Computed values

Bi3O4Cl (space group C2/c) | DFT (r2SCAN) | frequency of the most intense IR-active phonon 497 1/cm | IR intensity of the most intense mode 1318 km/mol | IR intensity summed over all modes 6744 km/mol | highest infrared-active longitudinal optical mode frequency 639 1/cm